Calculated properties

According to GGA-PBEsol, the band of the Hf-H stretch of HfH bonded to five C, N and O (one mode per cell) at the reacting site after the step O-Hf(C5H5)(NMe2)2* → O-HfH(C5H5)(NMe2)* + MeN=CH2 (earlier: HfCp(NMe2)3 binds at O-H and loses NMe2 as HNMe2) on α-cristobalite SiO2(101) with a single-silanol density of 4.9 nm⁻² (lateral cell size 1.6 nm²) (remark: not checked against measurements; the product may have lower forms) has an out-of-plane IR intensity per cell of 120 km/mol.
At the GGA-PBEsol level, the band of the symmetric C-H stretch of CH3 bonded to Si (3 modes per cell) at the reacting site after the step SiMe3Cl → SiMe3* + Cl* on bare Si(100), with buckled dimers (p(2×2)) (1.2 nm² cell) (remark: not checked against measurements; the product may have lower forms) shows an out-of-plane IR intensity per cell of 1.0 km/mol.